Computed values

PET-OMat-S (machine-learned potential) predicts that HfAu in Pm-3m has a V/N of 19.6 Å³ per atom.
DFT (PBE) predicts that monoclinic Ta2WPtSi4 in Pm has a unit-cell parameter a of 4.745 Å, a lattice parameter b of 4.181 Å, a c of 6.198 Å, a crystal density of 11.67 g/cm^3, an avg. NN distance rNN of 2.503 Å and an angle β between the conventional lattice vectors a and c of 99.17 degrees.
PBE+D3(BJ) predicts that hexagonal MoTiSe4 in P-6m2 has a D(E) averaged from about 0.2 eV below to about 0.2 eV above EF of 0.227 states/eV per atom.
MACE-MPA-0 (machine-learned potential) gives orthorhombic In2GaP3 in Imm2 (applied [010]–[001] shear of +2.25%) a wavenumber of the lowest-lying optical phonon at the Brillouin zone centre (negative if imaginary) of 73.90 cm^-1.